Computed values

rev-vdW-DF2 run on single Zr_Si defect 4.5 Å beneath the Si-terminated CoSi₂(111) surface finished: perpendicular height of zirconium measured from the outermost atoms of the clean surface = -4.35 angstrom, off-center displacement of Zr = 0.19 angstrom, minimum Zr–Co interatomic distance = 2.47 angstrom, minimum Zr–Si interatomic distance = 2.75 angstrom, q_Bader(Zr) = 1.37 e, maximum displacement of the host atoms = 0.47 angstrom
rev-vdW-DF2 run on Zr in place of one Ir atom 4.4 Å below the Al/Ir-terminated IrAl(110) surface finished: perpendicular height of zirconium measured from the outermost atoms of the clean surface = -4.22 angstrom, off-center displacement of Zr = 0.21 angstrom, minimum Zr–Al interatomic distance = 2.77 angstrom, minimum Zr–Ir interatomic distance = 2.78 angstrom, q_Bader(Zr) = 1.29 e, maximum displacement of the host atoms = 0.32 angstrom